DFT results

Task: estimate the HISS result for the (101) facet of La3Ta2N6 (I4/mmm) (4.0 Å film).
Answer: calculated energy gap 0.0 eV

Q: What does PBEsol give for the (100) facet of Cs4TeHI (I4mm) (14.1 Å film)?
A: The slab thickness d between the centres of the outermost atoms is 12.20 angstrom and the minimum atomic pair distance r_min is 2.865 angstrom.

Task: estimate the HSE06 result for an Y-for-vanadium substitution (Y_V) in tetragonal scheelite bismuth vanadate (I4_1/a) (12.5% Y).
Answer: calculated largest spacing between adjacent energy levels near the Fermi level 2.413 eV and calculated energy gap between occupied and unoccupied states 2.413 eV

Task: estimate the r²SCAN result for neutral As on the Ga site (AsGa) in GaAl3As3Sb (Pmm2) (32-atom cell).
Answer: calculated largest spacing between adjacent energy levels near the Fermi level 0.314 eV and calculated energy gap between occupied and unoccupied states 0.314 eV

Q: What does PBEsol give for RhAu2Bi4 (C2/m)?
A: The electronic DOS in a window of about ±0.4 eV centered on the Fermi energy is 0.471 states/eV per atom.

Task: estimate the PBEsol result for a Na-for-Pb substitution (NaPb) in beta-lead(II) oxide (Pbcm) (1 in 16) (remark: doubtful: the moment doesn't fit the electron count, so bands are partly filled on this k-mesh).
Answer: total magnetization of the cell 0.620 Bohr magnetons and largest local magnetic moment (spin contribution) 0.073 Bohr magnetons

Task: estimate the MACE-MPA-0 (machine-learned potential) result for Cu3AgGa4O8 (R-3m).
Answer: VRH shear modulus G 49.24 GPa, aggregate Young's modulus Y (VRH) 131.2 GPa, elastic modulus C11 190.8 GPa, elastic modulus C12 71.52 GPa, elastic modulus C13 80.64 GPa and elastic modulus C33 386.2 GPa

Task: estimate the r²SCAN result for GaIn5P3Sb3 (Pmm2).
Answer: calculated energy gap 0.0 eV